Calculated properties

Al4CoNi2 (space group R-3m, #166), Cu_Ni, 1 in 8
functional: HSEsol
mean density of states in a window of roughly ±0.4 eV centred on EF: 0.194 states/eV per atom

La4Pt (space group I4/m, #87), C_i[0], 25-atom cell
functional: HISS
mean density of states in a window of roughly ±0.4 eV centred on EF: 0.932 states/eV per atom

Nb14SnV (space group P4/mmm, #123), Va_Nb[0] (site 2 of 5), 32-atom cell
functional: r2SCAN
mean density of states in a window of roughly ±0.4 eV centred on EF: 1.044 states/eV per atom

P2Pd4Y (space group P42/mnm, #136), Y_i[0], 28-atom cell
functional: PBEsol
mean density of states in a window of roughly ±0.4 eV centred on EF: 0.446 states/eV per atom

Ba3KNb4O12 (space group P4/mmm, #123), N_O (site 3 of 3), 1 in 24
functional: SCAN+rVV10
mean density of states in a window of roughly ±0.4 eV centred on EF: 0.209 states/eV per atom

BaCaZn (space group P21/m, #11)
functional: PBEsol
mean density of states in a window of roughly ±0.4 eV centred on EF: 1.029 states/eV per atom

Al12Mn (space group Im-3, #204), Re_Mn, 1 in 4
functional: HISS
mean density of states in a window of roughly ±0.4 eV centred on EF: 0.202 states/eV per atom

Sc3SnO (space group Pm-3m)
functional: LDA
mean density of states in a window of roughly ±0.4 eV centred on EF: 0.961 states/eV per atom

Nb3Ti3Zr (space group P21/m, #11)
functional: rMS-RPBEl
mean density of states in a window of roughly ±0.4 eV centred on EF: 1.424 states/eV per atom

Ir2RhW (space group Amm2, #38), Au_Ir (site 2 of 3), 1 in 16
functional: PBEsol
mean density of states in a window of roughly ±0.4 eV centred on EF: 0.626 states/eV per atom

O6RuSr2Ta (space group Fm-3m, #225), Bi_Ta, 1 in 4
functional: r2SCAN
mean density of states in a window of roughly ±0.4 eV centred on EF: 0.237 states/eV per atom
spin polarisation near the Fermi level: -77.86 %
total spin moment ms of the cell: 5.979 μB
maximum spin magnetic moment on a single atom: 1.329 μB

Ca20PbSb11 (space group Amm2, #38)
functional: HSE06
mean density of states in a window of roughly ±0.4 eV centred on EF: 0.199 states/eV per atom